First-principles data

At the HSE06 (relaxed in HSE06) level, nitrogen substituting for oxygen in amorphous InGaZnO4 generated with a cooling rate of 270 K/ps (O site, originally CN = 4 with r(Ga–O) = 1.90, 2.04 Å and r(In–O) = 2.12, 2.30 Å) (remark: a learned potential made the glass; not checked against measurements, and a related check on crystals missed; one site in one model) shows a (0/+) thermodynamic transition level below the conduction band edge of 0.26 eV, a (-/0) thermodynamic transition level below the conduction band edge of 0.95 eV, a (-/+) thermodynamic transition level above the valence band edge of 2.05 eV, a (0/+) thermodynamic transition level above the valence band edge of 2.40 eV and a (-/0) thermodynamic transition level above the valence band edge of 1.70 eV.